{"formula": "NpSeBr", "sg": "Pmmn", "xc": "r²SCAN+rVV10", "energy above hull [meV/atom]": 63, "cohesive energy [eV/atom]": 4.88, "density [g/cm³]": 6.73, "formation energy with spin-orbit coupling [eV/atom]": -1.775}
{"formula": "Na2BeSiO4", "sg": "P21/c", "xc": "r2SCAN", "distance to the next valence band [eV]": 0.00}
{"formula": "Ta4W3Fe", "sg": "Pmmm", "xc": "r2SCAN", "field gradient Vzz (Fe) [×10²¹ V/m²]": 1.46, "field gradient's asymmetry (Fe)": 0.25}
{"formula": "ScMgAuAl", "sg": "F-43m", "xc": "r2SCAN", "wavelength (dip in reflectance) [nm]": 500, "reflectance (dip in reflectance) [%]": 35}
{"formula": "CoPa6Br15", "sg": "Im-3m", "xc": "r²SCAN+U+rVV10", "field gradient Vzz (Co) [×10²¹ V/m²]": 2.09, "field gradient's asymmetry (Co)": 0.01, "quadrupole coupling size (Co) [MHz]": 21.3, "highest NQR line (Co) [MHz]": 4.56}
{"formula": "C2H2N10Rb2", "sg": "P21/c", "xc": "r²SCAN+rVV10", "energy above hull [meV/atom]": 183, "cohesive energy [eV/atom]": 4.45, "density [g/cm³]": 2.77}
{"formula": "Cs2PaU3O12", "sg": "R-3m", "xc": "r2SCAN", "spin polarisation of current [%]": 100}
{"formula": "C6H9N3O2", "sg": "P212121", "xc": "r²SCAN+rVV10", "energy above hull [meV/atom]": 140, "cohesive energy [eV/atom]": 4.70, "density [g/cm³]": 1.54}
{"formula": "CaMg9Au3", "sg": "C2/m", "xc": "r2SCAN", "electrons per atom (filled shells, Au 5d)": 9.8, "band centre from the Fermi level (filled shells, Au 5d) [eV]": -5.15}
{"formula": "Sc2ZrAg", "sg": "P4/mmm", "xc": "r2SCAN", "electrons per atom (filled shells, Sc 3d)": 1.8, "band centre from the Fermi level (filled shells, Sc 3d) [eV]": -1.12, "electrons per atom (filled shells, Zr 4d)": 3.3, "band centre from the Fermi level (filled shells, Zr 4d) [eV]": -1.02, "electrons per atom (filled shells, Ag 4d)": 9.8, "band centre from the Fermi level (filled shells, Ag 4d) [eV]": -5.22}
{"formula": "Ba2CrO3F", "sg": "P4/nmm", "xc": "r²SCAN+U", "energy above hull [meV/atom]": 0.0, "density [g/cm³]": 6.01}
{"formula": "Y6Sc2Ag", "sg": "P42/mnm", "xc": "r2SCAN", "net moment [μB/atom]": 0.0}